{"compound": "FeAgPd₅Cu₂", "space_group": "#42", "method": "EAM (force field)", "transverse speed of sound in a polycrystal [km/s]": 2.062, "elastic Debye temperature [K]": 286.4}
{"compound": "Ge3Si2C", "space_group": "P3m1", "method": "HSE06", "density of states within about 0.4 eV of the Fermi level [states/eV per atom]": 0.071}
{"compound": "TiNb₂Al₉", "space_group": "#69", "system": "germanium replacing aluminum (Ge_Al) (site 4 of 4), 1 in every 27 substituted", "method": "r²SCAN+rVV10", "density of states within about 0.4 eV of the Fermi level [states/eV per atom]": 0.242}
{"compound": "Ba₃AuAg₃", "space_group": "#12", "method": "r2SCAN", "shortest distance between two atoms [Å]": 2.752}
{"compound": "Ir₄Cu₃O₁₂", "space_group": "#204", "system": "neutral copper vacancy (V_Cu), vs. pure elements, 38 atoms/cell", "method": "PET-OMAD-S (machine-learned potential)", "defect formation energy [eV]": 1.34}
{"compound": "Ge₃Si₁₁", "space_group": "#8", "method": "B3LYP", "calculated widest gap near the Fermi level [eV]": 1.765, "calculated gap between filled and empty levels [eV]": 1.765}
{"compound": "SnGe4C", "space_group": "I-4m2", "system": "Ga substituting for Ge (next to 2 Ge and 2 Sn), 1 in 20", "method": "r2SCAN", "lattice constant c [Å]": 16.99, "mean distance from the doped site to its 4 nearest neighbours [Å]": 2.530, "change in volume per atom [%]": -0.575}
{"compound": "HfZr₄Zn₅", "space_group": "#123", "method": "SOGGA", "remark": "doubtful: it includes the strain energy of another functional's geometry", "energy of formation [eV per atom]": -0.28}
{"compound": "Ge8SSe7", "space_group": "Pm", "system": "Ga substituting for Ge (site 4 of 6), 12.5% Ga", "method": "optB88-vdW", "calculated widest gap near the Fermi level [eV]": 0.799, "calculated gap between filled and empty levels [eV]": 0.000}
{"compound": "B13C2", "space_group": "R-3m", "system": "Br substituting for B (next to 2 C), 1 in 26", "method": "PBEsol", "substitution energy [eV]": 4.84}
{"compound": "rhombohedral LiNbO₃", "space_group": "#161", "system": "rhenium replacing lithium (Re_Li), 1 in every 14 substituted", "measured": "undoped LiNbO3 (R3c): optical gap = 3.9 eV (single crystal)", "method": "HSE06", "calculated widest gap near the Fermi level [eV]": 2.297, "calculated gap between filled and empty levels [eV]": 2.175}
{"compound": "ζ′-Au₅Sn", "system": "calcium replacing tin (Ca_Sn), 1 in every 4 substituted", "method": "r2SCAN", "lattice constant a [Å]": 5.162, "lattice constant c [Å]": 14.47, "mean distance from the doped site to its 12 nearest neighbours [Å]": 3.007, "change in volume per atom [%]": 0.845}
{"compound": "SrZn₂Sn₂", "space_group": "#11", "system": "(010) facet, t_film = 6.8 Å", "method": "v2-sregTM", "remark": "doubtful", "density of states within about 0.2 eV of the Fermi level [states/eV per atom]": 0.409}
{"compound": "Cu₂HgSiSTe₃", "space_group": "#8", "system": "indium replacing mercury (In_Hg), 1 in every 4 substituted", "method": "BEEF-vdW", "substitution energy [eV]": -0.23}
{"compound": "V₄Rh", "space_group": "#12", "system": "(001) facet, t_film = 7.9 Å", "method": "rev-vdW-DF2", "remark": "doubtful: it includes the strain energy of another functional's geometry", "surface energy [J/m²]": 3.08}
{"compound": "VPd₅Au₂", "space_group": "#139", "method": "HSE12s", "remark": "doubtful: a missing or small moment may come from starting with too little spin, or none", "density of states within about 0.4 eV of the Fermi level [states/eV per atom]": 0.441}
{"compound": "RhPdBi₄", "space_group": "#123", "system": "(101) facet, t_film = 7.7 Å", "method": "PBEsol", "surface energy [J/m²]": 0.63}
{"compound": "NiAu₂Zn₂", "system": "(001)-oriented film, with a thickness of about 11 Å, orientation given in the ordered crystal's own axes", "method": "MS-B86bl", "density of states within about 0.2 eV of the Fermi level [states/eV per atom]": 0.456}
{"compound": "Ti₃Cu₄", "space_group": "#139", "system": "bismuth replacing titanium (Bi_Ti) (10-fold site), 1 in every 15 substituted", "method": "optPBE-vdW", "density of states within about 0.4 eV of the Fermi level [states/eV per atom]": 0.514, "net spin moment of the cell [μB]": 0.000, "largest spin moment on one atom [μB]": 0.000}
{"compound": "Zr₂Pt₂GaSb", "space_group": "#122", "method": "PET-OMAD-S (machine-learned potential)", "elastic constant C44 [GPa]": 72.76, "Poisson's ratio (Hill average)": 0.308, "longitudinal speed of sound in a polycrystal [km/s]": 4.662, "transverse speed of sound in a polycrystal [km/s]": 2.456, "elastic Debye temperature [K]": 299.7}
{"compound": "Mg₂ScCu", "space_group": "#99", "system": "neutral copper vacancy (V_Cu), vs. pure elements, 32 atoms/cell", "method": "LDA", "remark": "doubtful: it includes the strain energy of another functional's geometry", "defect formation energy [eV]": 1.11}
{"compound": "Ta₂Cr₂O₁₁", "space_group": "#166", "method": "r²SCAN+D3(BJ)", "lattice constant a [Å]": 5.524, "lattice constant c [Å]": 24.16, "density [g/cm³]": 5.008, "mean distance to the nearest neighbour [Å]": 1.715, "mean spacing of the layers [Å]": 8.054}
{"compound": "Ca₂Ga₆SiGe", "space_group": "#38", "method": "PET-OMat-S (machine-learned potential)", "volume [Å³ per atom]": 20.8}
{"compound": "Co₄Cu", "space_group": "#166", "system": "(101̄1) facet, t_film = 8.5 Å", "method": "PBEsol", "work function [eV]": 4.60}